With HSE06 on r²SCAN geometries, we obtain for an O atom (bonded to 3 In and 1 Zn; 3.67 Å from the defect) at interstitial H (charge -1; as a hydroxyl; nearest metals Zn at 2.6 Å, In at 2.7 Å, Ga at 2.8 Å, Zn at 2.8 Å and In at 2.8 Å) in a-InGaZnO (In:Ga:Zn = 5:1:6) (remark: such values missed their lab check; a learned potential made the glass; it may ionize in a larger cell; metals trap two of the electrons, and in HSE06 such forms are almost never as stable as charge +1) a quadrupole coupling C_Q of ¹⁷O of 2.87 MHz. Calculations on the reaction of H3O⁺(aq) with the GeO2 model cluster Ge(OH)3-OGe(OH)3 that hydrolyzes the Ge–O bond (associative pathway, 2 additional explicit waters, etchant concentration 1 mol/L) with r²SCAN-D4/SMD//B3LYP-D4 (remark: this method missed its lab check; probably too high, as the hydronium must stay beside the bond) yield a Gibbs energy of the reactant complex relative to the separated reactants (25 °C) of 10.2 kJ/mol, a Gibbs energy of the first transition state relative to the separated reactants (Ge-O forms, 25 °C) of 33.7 kJ/mol, a Gibbs energy of the first intermediate relative to the separated reactants (adduct, 25 °C) of 30.4 kJ/mol, a Gibbs energy of the second intermediate relative to the separated reactants (adduct, 25 °C) of 38.5 kJ/mol and a Gibbs energy of the product complex relative to the separated reactants (25 °C) of 18.5 kJ/mol. Calculations on Si on C's site near the interface of Al2O3 on 4H-SiC(0001) (3.2 Å into the 4H-SiC from interface 2, the C face, (000-1), of 4H-SiC against Al2O3, at a site bonded to 4 Si, Fermi level at the VBM of 4H-SiC, against Si and graphite) with hybrid DFT (HSE06) (remark: one site in one model; not checked against measurements) yield a formation energy (charge +2) of 3.26 eV, a formation energy (charge +1) of 3.08 eV, a formation energy (charge 0) of 3.43 eV, a formation energy (charge -1) of 6.37 eV and a formation energy (charge -2) of 8.21 eV. Calculations on the Mg-B pair (Mg_Si–B_C) in 4H-CSi (4H polytype, charge 0, spin 1/2, on the hexagonal site of Si and the quasi-cubic site of C, about C1 symmetry, nucleus: C with 3 Si at 1.83 to 1.85 Å and 1 Mg at 2.07 Å, 3.43 Å from the atom with the most spin) with hybrid DFT (HSE06) (remark: this charge is never the stable one) yield a principal ¹³C hyperfine value (smallest in size) of 1.54 MHz, a principal ¹³C hyperfine value (middle in size) of 2.00 MHz, a principal ¹³C hyperfine value (largest in size) of 34.4 MHz and a core-polarization part of the isotropic ¹³C hyperfine coupling of -12.6 MHz. Calculations on the gas-phase ligand-exchange reaction BHBr2 + SiH4 → BH2Br + SiH3Br with PW6B95-D3(BJ)//ωB97X-D3(BJ) (remark: not checked against measurements) yield an activation enthalpy at 298 K (from separated reactants, singlet path) of 58.2 kJ/mol. Calculations on adsorbed Mn cluster of size n = 4 on Rh(111) (most stable cluster geometry obtained, surface reaction not included) with DFT (PBEsol) (remark: the same calculation in r2SCAN+rVV10 missed its lab check) yield a binding energy per atom against isolated adatoms (positive if bound) of 0.20 eV, an energy to detach one atom as an isolated adatom of 0.30 eV, a binding energy per atom against free atoms (positive if bound) of 4.19 eV and an energy to split into adsorbed clusters of 2 and 2 atoms of 0.55 eV. With DFT (r2SCAN), we obtain for one impact of a neutral 25 eV Ar atom on α-quartz SiO2(0001) hydroxylated with 9.7 geminal silanols per nm² (0 K slab, normal-incidence trajectory whose line lies 1.53 Å from O at the top and 1.77 Å from H 0.1 Å under the top, taken at the projectile's force maximum) (remark: not checked against measurements; one trajectory, not a mean) a potential energy (relative to the slab at rest and the projectile far away) of 10.15 eV. Calculations on the surface reaction Al(CH3)2Cl(ads) → Al(CH3)2(ads) + Cl(ads) on Al/Co-terminated CoAl(110) initially covered with CO at 6.6 per nm² (simulation cell of 0.91 nm² in the surface plane) with RPBE//rev-vdW-DF2 (remark: it binds differently on the clean surface; the clean surface's value is doubtful) yield an energy of the transition state less that on the clean surface, both relative to the gas of 1.53 eV.